Task: estimate the HSE06+D3 result for (CH9N6)(C2H3O2N6) [P-1, no. 2].
Answer: formation enthalpy -0.04 eV/atom

Task: estimate the r²SCAN result for Si5Sr4Zn3 [P-6m2, no. 187].
Answer: minimum over directions of the phonon-limited resistivity ρ at room temperature (r2SCAN, with SOC correction if any) 44.68 μΩ cm

Task: estimate the r²SCAN result for BeCdGe2P4 [I-4].
Answer: formation enthalpy -0.21 eV/atom

Q: What does HSE06+D3 give for As4CdGa4Se [R3m, no. 160]?
A: The net magnetization is 0.00 Bohr magnetons per atom.

Task: estimate the HSE06 result for fluoborite (BF3Mg3O3).
Answer: κ_ph(300 K) along a from HSE06 Boltzmann transport calculations 7.47 W m⁻¹ K⁻¹, κ_ph,b (300 K, HSE06 BTE) 7.47 W m⁻¹ K⁻¹, component of the lattice thermal conductivity tensor along c at room temperature (DFT-HSE06, BTE) 18.68 W m⁻¹ K⁻¹, κ-weighted median phonon MFP (HSE06, BTE, 300 K) 19.6 nm, directionally averaged lattice thermal conductivity κ_L of the isotopically pure crystal at room temperature from the HSE06 phonon BTE 11.52 W m⁻¹ K⁻¹ and fraction of the scattering of heat-carrying phonons arising from four-phonon (4ph) processes in an HSE06 Boltzmann transport calculation at room temperature 6.1 %

Q: What does r2SCAN+rVV10 give for Bi2Ga2Sn [I4/mmm, no. 139]?
A: The current spin polarization P (majority minus minority) is 0.00 %, the Fermi velocity (RMS average) is 11.56 10⁵ m/s, the ω_p,min over all directions is 7.07 eV, the ρλ figure of merit is 10.2 10⁻¹⁶ Ω m², the resistivity × electron MFP, best axis is 9.5 10⁻¹⁶ Ω m² and the resistivity scaling figure of merit ρ_0 × λ (worst axis) is 12.2 10⁻¹⁶ Ω m².

Q: What does PBEsol give for a (201)-oriented surface of LaPdSn [Pnma, no. 62]?
A: The specific surface energy is 1.08 J/m^2.

Task: estimate the PBEsol result for Na2ZnSiTe4 [I-42m] (temperature: 300).
Answer: lattice thermal conductivity along the most conductive direction at room temperature from the Boltzmann transport equation with PBEsol 1.20 W m⁻¹ K⁻¹, κ_l,avg (300 K, isotopically pure, BTE, PBEsol) 0.72 W m⁻¹ K⁻¹, 4ph share of the total scattering rate of heat-carrying phonons in a PBEsol phonon BTE calculation at room temperature 20.0 %, phonon mean free path at 50% cumulative lattice thermal conductivity at room temperature (BTE, PBEsol) 6.7 nm, κ_lat (a axis, 300 K, PBEsol BTE) 0.46 W m⁻¹ K⁻¹ and lattice thermal conductivity along the b axis at room temperature from the Boltzmann transport equation with PBEsol 0.46 W m⁻¹ K⁻¹